PBE0-D3(BJ) predicts that the gas-phase reaction GaCl3(PH3) → GaCl3 + PH3 has a Ga-P bond length to the leaving ligand in the reactant of 2.480 Å, a sum of Wiberg-Mayer bond orders to the leaving ligand of 0.56, a relaxed force constant (1/compliance constant) of the scissile bond of 68 N/m, a sum of Bader atomic charges over the leaving ligand in the reactant of 0.21 e and an electronic dissociation energy to frozen fragments of 113 kJ mol⁻¹.